Ba$_6$RhAu (C2/m, no. 12) was studied in r2SCAN+rVV10, where its shear elastic modulus equals 7.5 GPa, its Young's modulus E equals 18.7 GPa, its Poisson coefficient equals 0.25, its crystallographic density D$_x$ equals 4.71 g/cc, its incompressibility K equals 11.8 GPa and its universal anisotropy index (5G_V/G$_R$ + K$_V$/K$_R$ − 6) equals 0.65. Within r2SCAN meta-GGA, theta-triiron carbide (remark: elastically unstable) is found to have a stiffness coefficient c$_{44}$ of -8.4 GPa, a stiffness coefficient c$_{55}$ of 123 GPa and a stiffness coefficient c$_{66}$ of 120 GPa. Within r2SCAN meta-GGA, NiPtAl$_2$ (P4/mmm, no. 123) is found to have a plasma energy ħω_p of 7.10 eV, a Fermi velocity v$_F$ (rms) of 8.41 ×10⁵ m/s, a product of electrical resistivity ρ and carrier mean free path λ of 8.42 ×10⁻¹⁶ Ω m², a minimum plasma energy ħω_p of 6.70 eV, a maximum Drude plasma frequency of 7.29 eV and a ρλ product along the best axis of 8.25 ×10⁻¹⁶ Ω m². Y$_3$Mg$_3$AgAu$_2$ (P-62m, no. 189) was studied in r2SCAN meta-GGA, where its nearest-neighbour bond length d(Mg–Ag) equals 2.77 Å, its nearest-neighbour bond length d(Mg–Au) equals 2.95 Å and its nearest-neighbour bond length d(Y–Au) equals 3.06 Å. K4CdP2 (R-3m) was studied in r2SCAN+rVV10, where its hole eff. mass (ab plane) equals 2.7 m_0 and its hole effective mass along c equals 14 m_0. Mg6ZnMnO8 (P4/mmm) was studied in r2SCAN+U, where its in-plane (ab) electron effective mass equals 0.36 m_0 and its m$_e$*[001] equals 0.39 m_0. K$_2$Mg$_5$Pb$_3$ (I4/mmm, no. 139) was studied in r2SCAN meta-GGA, where its Pb 6s partial density of states at the Fermi level per eV per Pb atom equals 0.011 and its Pb 6p partial density of states at the Fermi level per eV per Pb atom equals 0.82. Within r2SCAN meta-GGA, Sc6CoCu (I4/mmm) is found to have a Sc 3d partial density of states at the Fermi level per eV per Sc atom of 0.89, a Co 3d partial density of states at the Fermi level per eV per Co atom of 0.38 and a Cu 3d partial density of states at the Fermi level per eV per Cu atom of 0.19. Within r2SCAN meta-GGA, La$_2$NiGa$_3$ (Cm, no. 8) is found to have a DOS at E$_F$ of 0.67 per eV per atom. Sc4CoRhCu2 (R-3m, rhombohedral) was studied in r2SCAN meta-GGA, where its 3d orbital population per Sc atom (occupied states) equals 1.9, its normalized first moment of the occupied Sc 3d projected density of states about E$_F$ equals -2.01 eV, its 3d orbital population per Co atom (occupied states) equals 7.9, its normalized first moment of the occupied Co 3d projected density of states about E$_F$ equals -1.90 eV, its 4d orbital population per Rh atom (occupied states) equals 8.5 and its normalized first moment of the occupied Rh 4d projected density of states about E$_F$ equals -2.76 eV. N2H3I3 (P21/m) was studied in HSE06 hybrid DFT, where its theoretical bandgap equals 1.42 eV. Within r2SCAN meta-GGA, Ir$_2$Zn$_3$Sn$_2$ (P6$_3$/mmc, no. 194) is found to have a nearest-neighbour bond length d(Ir–Zn) of 2.48 Å, a d$_{NN}$(Zn–Zn) of 2.54 Å and a nearest-neighbour bond length d(Ir–Sn) of 2.72 Å. ordered Ba$_{0.5}$Sr$_{0.5}$O$_2$ (C2/m, no. 12) was studied in r2SCAN meta-GGA, where its stiffness coefficient c$_{11}$ equals 146 GPa, its stiffness coefficient c$_{12}$ equals 41.1 GPa, its stiffness coefficient c$_{13}$ equals 54.9 GPa, its stiffness coefficient c$_{22}$ equals 155 GPa, its stiffness coefficient c$_{23}$ equals 46.4 GPa and its stiffness coefficient c$_{33}$ equals 48.9 GPa. Cu3ZnNi4O12 (Im-3) was studied in r2SCAN+U, where its V$_{zz}$ at the Cu nucleus equals -11.8 ×10²¹ V/m², its EFG asymmetry parameter η at the Cu site equals 0.24, its abs(C$_Q$) for Cu equals 62.7 MHz, its highest ν$_{NQR}$(Cu) equals 31.6 MHz, its V$_{zz}$ at the Zn nucleus equals 0.00 ×10²¹ V/m² and its V$_{zz}$ at the Ni nucleus equals -1.70 ×10²¹ V/m². Within r2SCAN meta-GGA, Ca2Ir2GeSi (P4mm) is found to have a 3p orbital population per Si atom (occupied states) of 3.2 and a normalized first moment of the occupied Si 3p projected density of states about E$_F$ of -3.72 eV. Y3CTe2 (Immm) was studied in r2SCAN+rVV10, where its nearest-neighbour bond length d(Y–C) equals 2.51 Å and its nearest-neighbour bond length d(Y–Te) equals 3.01 Å.